Calculations on HgTe (F-43m) with DFT-r2SCAN yield a lattice constant a of 6.573 Å. Experimentally, it has a = 6.461 Å (zinc-blende).